DFT results

Compound & Symmetry & Method & Result \\
\hline
Lu3O3(BO3) & C2/m, no. 12 & hybrid DFT (HSE06) & calculated least direct gap 6.10 eV \\
FeSbO3F & Amm2 & r2SCAN+U & density 5.69 g/cm³ \\